According to r2SCAN+rVV10, C8H20BNaO4 [P21212] has a number of 1s electrons per hydrogen atom in filled states of 0.7, a H 1s-band center vs. VBM (occupied states) of -4.59 eV, a number of 2p electrons per boron atom in filled states of 1.1, a B 2p-band center vs. VBM (occupied states) of -5.42 eV, a number of 2p electrons per carbon atom in filled states of 3.0 and a C 2p-band center vs. VBM (occupied states) of -4.45 eV.
According to DFT-r2SCAN, Ba$_2$AgAu$_3$In$_4$ [P-4m2, no. 115] has a number of 5p electrons per barium atom in filled states of 6.0, a mean energy of the filled barium 5p states measured from the Fermi level of -13.79 eV, a number of 4d electrons per silver atom in filled states of 9.8, a mean energy of the filled silver 4d states measured from the Fermi level of -5.06 eV, a number of 5d electrons per gold atom in filled states of 9.6 and a mean energy of the filled gold 5d states measured from the Fermi level of -4.70 eV.
According to DFT-r2SCAN, Sr$_2$Ag$_2$F$_7$ [C2/m, no. 12] has a number of 4d electrons per silver atom in filled states of 9.6, an Ag 4d-band center vs. VBM (occupied states) of -1.69 eV, a number of 2p electrons per fluorine atom in filled states of 5.7 and a F 2p-band center vs. VBM (occupied states) of -3.20 eV.
At the r2SCAN+rVV10 level, Sn(OH)Cl$_3$·3H$_2$O [P2$_1$/c, no. 14] shows a number of 5s electrons per tin atom in filled states of 0.9, a Sn 5s-band center vs. VBM (occupied states) of -7.41 eV, a number of 5p electrons per tin atom in filled states of 1.0, a Sn 5p-band center vs. VBM (occupied states) of -3.47 eV, a number of 2p electrons per oxygen atom in filled states of 5.0 and an O 2p-band center vs. VBM (occupied states) of -3.74 eV.